Simulation summary

[r2SCAN with HSE06 band edges] ordered Hf₀.₅Zr₀.₅O₂ in #65, Ga substitutional on Zr, with the pure elements as reservoirs (remark: not checked against measurements): formation energy with Fermi level in mid gap = 5.75 eV, most stable charge with Fermi level in mid gap = -1 e
[rev-vdW-DF2 with HSE06 band edges] zinc-blende InAs in F-43m, interstitial N, with the pure elements as reservoirs (remark: a lower state may be missing; not checked against measurements): formation energy with Fermi level in mid gap = 2.87 eV, most stable charge with Fermi level in mid gap = 1 e
[r2SCAN with HSE06 band edges] alpha-AlF3 in R-3c, Zr on Al's site, with the pure elements as reservoirs (remark: not checked against measurements): formation energy with Fermi level in mid gap = -0.22 eV, most stable charge with Fermi level in mid gap = 1 e
[rev-vdW-DF2 with HSE06 band edges] arsenic triselenide in #12, Na substitutional on As, on the 4i site with 3 Se neighbours at a mean 2.47 Å, with the pure elements as reservoirs (remark: not converged with the cell's size; not checked against measurements): formation energy with Fermi level in mid gap = -1.00 eV, most stable charge with Fermi level in mid gap = -2 e